First-principles data

ωB97M-V//ωB97X-D3(BJ) gives the gas-phase ion-pair formation e⁻ + InMe2(SMe) → InMe(SMe)⁺ + CH3⁻ + e⁻ (remark: not checked against measurements) a thermochemical threshold at 0 K of 8.97 eV.
rev-vdW-DF2//r²SCAN+rVV10 gives the etch step *TaBr3 + *Br → TaBr4(g) (the Ta is an adatom, and takes Br from the terrace) on Ta(110) whose terrace holds 3.3 Br atoms per nm² (1.23 nm² cell) (remark: not checked against measurements; its electronic state is in doubt) a ΔE to the adsorbed final state, prior to desorption of 0.53 eV.
scalar-relativistic PBE0 gives a free pair of neutral aluminum and hafnium atoms (lowest electronic state found, spin-unrestricted) (remark: unlike r2SCAN's) a net number of unpaired spins at a separation of 0.6 Å of 1.
ωB97M-V//ωB97X-D3(BJ) gives dissociative electron attachment to gas-phase Si(NCO)4 producing Si(NCO)3⁻ and NCO (remark: not checked against measurements) a thermochemical threshold at 0 K of 2.43 eV.
r²SCAN+rVV10 predicts that AlMe2Cl adsorbed on bare AlN(10-10) (coverage 1.08 per nm², intact) (remark: at best metastable, as a reacted form is lower in r2SCAN+rVV10) has a shortest adsorbate–surface Cl–Al distance of 2.36 Å, a shortest adsorbate–surface C–Al distance of 2.09 Å, a shortest adsorbate–surface Al–N distance of 1.82 Å, a largest change in Al-C bond length on adsorption of 0.335 Å, a largest change in Al-Cl bond length on adsorption of 0.244 Å and a largest change in C-H bond length on adsorption of 0.015 Å.
HSE06 predicts that an interface-adjacent H interstitial at the coherent Al0.25Ga0.75N/GaN(0001) heterointerface (5.0 Å into the Al0.25Ga0.75N from interface 1, the Ga face, (0001), of GaN against Al0.25Ga0.75N, bonded to 1 N at charge +1, bonded to 1 Al + 2 Ga at charge -1) (remark: one site in one model; shallow levels aren't counted) has a stable charge state q at E_F = E_V (GaN) of 1 e and a stable charge q at the GaN conduction-band edge Fermi level position of -1 e.
DLPNO-CCSD(T)/CBS//B3LYP-D4 plus ωB97M-V/SMD solvation gives the aqueous cleavage of the Si-C bond of Si(OH)3-C≡CH (a cluster model of a low-k film, as made or after a plasma) by HF2⁻ (3 further explicit waters, etchant at 1 mol/L, associative path) (remark: this method missed its lab check) a G(reactant complex) − G(separated reactants) at 25 °C of 7.1 kJ/mol, a G_rel of the 1st TS (forming Si–F bond, 25 °C, zero at separated reactants) of 51.7 kJ/mol, a ΔG(INT1, adduct) at 25 °C relative to separated reactants of 23.5 kJ/mol, a Gibbs energy of the second transition state relative to the separated reactants (Si-C breaks, 25 °C) of 60.8 kJ/mol, a relative free energy of the bond-cleaved second intermediate bearing a new group on its center (25 °C, sum of isolated reactants set to zero) of 35.8 kJ/mol and a G(TS3, 2 H transfers) − ΣG(isolated reactants) at 25 °C of 48.6 kJ/mol.
ωB97M-V//ωB97X-D3(BJ) predicts that the gas-phase dissociation NbF2Cl2⁻ → NbF2Cl + Cl⁻ (remark: not checked against measurements; a ground state's spin is unsure) has an energy change on dissociation at 0 K of 2.46 eV.